Simulation summary

Sr2PrSbO6 in P2_1/c, neutral Pr vacancy (V(Pr)), 40-atom supercell
functional: BEEF-vdW
net spin moment of the cell: 2.998 μB
largest spin moment on one atom: 1.142 μB

RbF2 in I4/mmm
functional: DFT-r2SCAN
remark: doubtful: the average over energy may be far from the value at the Fermi level itself, and can even change the other way
density of states within about 0.4 eV of the Fermi level: 0.867 states/eV per atom

beta-MoB2 in R-3m
functional: DFT (LDA)
density of states within about 0.4 eV of the Fermi level: 0.299 states/eV per atom

Y2Hf2N3(001) in C2/m, 5.5 Å slab
functional: DFT-HSE06
density of states within about 0.2 eV of the Fermi level: 0.510 states/eV per atom

Mo3FeAl2C2 in Cm
functional: DFT-r2SCAN
lattice constant a: 5.165 Å
lattice constant b: 2.981 Å

Co3Pt2Pd2Ni in P-4m2, In substituting for Pd (In(Pd)), substituted fraction x = 1/8
functional: DFT-r2SCAN
substitution energy: -0.08 eV

V6WO12 in R-3, neutral W-on-vanadium antisite defect (W(V)), 38-atom supercell
functional: r2SCAN+D3(BJ)-ATM
net spin moment of the cell: 22.99 μB
largest spin moment on one atom: 1.662 μB

Ti12AgIn3 in P4/mmm, neutral Ag-on-In antisite defect (Ag(In)) (site 2 of 2), 32-atom simulation cell, with respect to the elemental phases
functional: mBEEF
remark: doubtful: it includes the strain energy of another functional's geometry
formation energy: 0.91 eV